Calculated properties

DFT-PBEsol run on trigonal ScGaAlN3 (scandium gallium aluminum nitride) in P3m1, No. 156 finished: modulus of rigidity (Hill average) = 142.5 GPa, E_VRH = 354.7 GPa, single-crystal elastic constant C11 = 469.2 GPa, single-crystal elastic constant C12 = 131.7 GPa, single-crystal elastic constant C13 = 93.90 GPa